formula, space group, case, functional, remark, ΔE_f relative to the most stable Mg site (Co-rich limit set by E_f = 0 for a native defect) [eV], ΔE_f relative to the most stable Mg site (Si-rich limit set by E_f = 0 for a native defect) [eV], relative formation energy of Mg (most stable site = 0) at chemical potentials midway between the two limits [eV]
CoSi2, #225, substitutional magnesium impurity at the silicon site (Mg_Si), RPBE, not checked against measurements, 0.00, 0.09, 0.00
CoSi, #198, substitutional magnesium impurity at the cobalt site (Mg_Co), DFT-r2SCAN, not checked against measurements; may not be converged with the cell's size, 2.85, 0.00, 1.18